Calculated properties

Compound; System; Theory; Internuclear separation R(Ca–H) [Å]
gaseous CaH⁺; singlet, cation of: calcium monohydride; ωB97X-D3(BJ); 1.884